First-principles data

[r2SCAN+D3(BJ)] Hf2ZrVSe8 (space group P2/m), neutral Hf vacancy (site 1 of 2), 24-atom cell: total spin magnetic moment of the cell = 1.063 Bohr magnetons
[DFT (PBEsol)] cubic zirconium vanadate (space group Pa-3), Ru_V center, 1 out of 8: total spin magnetic moment of the cell = 1 Bohr magnetons, largest on-site spin moment = 0.430 Bohr magnetons